1. CaAu4Zn [Cmcm]: r2SCAN average net Bader charge per Ca atom 1.47 e, average net Bader charge per Au atom -0.50 e, average net Bader charge per Zn atom 0.52 e
2. Tl2NpSnS4 [P2/m]: r²SCAN+rVV10 closest Np–S contact distance 2.66 angstrom, closest Sn–S contact distance 2.85 angstrom, closest Tl–S contact distance 3.15 angstrom
3. MgAgAl3 [P2_1/m]: r2SCAN computed E_g 0.00 eV
4. C13H10ClNO2 [P-1]: r²SCAN+rVV10 ⟨V_Bader⟩(C) 9.9 Å^3, ⟨V_Bader⟩(H) 5.5 Å^3, ⟨V_Bader⟩(O) 17.2 Å^3, ⟨V_Bader⟩(N) 14.0 Å^3, ⟨V_Bader⟩(Cl) 30.4 Å^3
5. Cr2TiSe4 [C2/m]: r2SCAN magnetic moment at the Cr site 3.16 μB, magnetic moment at the Ti site 1.14 μB
6. BaBiAlS4 [P2_1/m]: r²SCAN+rVV10 volume 25.7 Å³ per atom
7. V3InC [Cmcm]: r2SCAN logarithmic derivative of the magnetic moment with respect to volume 3.20, inverse volume compressibility 140 GPa
8. CaLaPtCu [Amm2]: r2SCAN ⟨V_Bader⟩(Ca) 15.0 Å^3, ⟨V_Bader⟩(La) 24.0 Å^3, ⟨V_Bader⟩(Pt) 32.2 Å^3, ⟨V_Bader⟩(Cu) 25.9 Å^3
9. sodium tetrachlorogallate [P2_12_12_1]: r²SCAN+rVV10 shifted to the HSE06 gap static index of refraction (electronic only) 1.69, ε_∞ 2.86, n at 589 nm 1.71, Δn(λ → ∞) 0.013, birefringence at 589 nm 0.014, Abbe's number 44
10. Y3MgAgAu2Ga2 [Amm2]: r2SCAN elastic constant C11 98.9 GPa, elastic constant C12 88.4 GPa, elastic constant C13 71.2 GPa, elastic constant C22 118 GPa, elastic constant C23 55.0 GPa, elastic constant C33 129 GPa
11. TiPt3 [P6_3/mmc]: r2SCAN titanium 3d density of states at the Fermi energy per eV per titanium atom 0.16, platinum 5d density of states at the Fermi energy per eV per platinum atom 0.19
12. Ba8Bi5F [I-4]: r²SCAN + SOC valence-band spin splitting Δ_v 0.00 meV, CB spin splitting 0.00 meV, spin-splitting coefficient α_CB 0.05 eV Å